Calculated properties

r2SCAN on r2SCAN+rVV10 geometries run on amorphous HfO2 surface with OH at an areal density of 6.7 nm⁻², surface Hf atom (bonded to 7 O; 2.6 Å below the adsorbate-free surface's top heavy atom) beside intact adsorbed Zr(NMe2)4, coverage 0.84 per nm² (remark: one small patch, and a learned potential made the glass; at best metastable, as a reacted form is lower; a bond of the surface opens) finished: atoms-in-molecules (AIM) charge on Hf in the ground state = 2.65 e, Q_Bader of Hf (final state, incl. core-hole charge) = 2.80 e